Calculated properties

When a neutral Pd vacancy in CoPdSi4 (R-3m) (24-atom cell) is calculated with DFT (PBEsol), the density of states N(E) averaged over approximately E_F ± 0.4 eV is 0.296 states/eV per atom. We ran hybrid DFT (HSE06) on the (001) surface of ZnO (Pnma) (13.0 Å film) and found that its CBM depth below vacuum is 3.66 eV. In the lab, ZnO (P63mc) shows an electron affinity of 4.3 eV.